| Formula | Space group | Case | Functional | Remark | Result |
|---|---|---|---|---|---|
| ordered Hf0.25Zr0.25Ti0.5Si2 | Cm | at 6 gigapascals | PBE | - | cell length a 7.149 Å; b lattice parameter 7.166 Å; lattice parameter c 7.173 Å; density ρ 5.507 g/cc; ⟨dNN⟩ 2.510 Å; minimum first-shell distance around Zr 2.649 Å |
| ScInSi2O7 | C2 | +1% biaxial strain in the (010) plane | PBEsol | - | directionally averaged hole effective mass (harmonic mean) 2.248 m_e; strain energy per atom 1.683 meV/atom; mean in-plane normal stress in the tension-positive convention 2.508 GPa |
| bcc titanium | - | - | PBE | doubtful: the cell is unstable against strain in DFT | C11 90.65 GPa; C12 113.7 GPa; C44 40.52 GPa |
| ordered Mo0.5W0.5N | P-6m2 | - | LDA | - | density of states within about 0.2 eV of the Fermi energy 0.531 states/eV per atom; mean Fermi velocity ⟨vF⟩ 6.407 10⁵ m/s |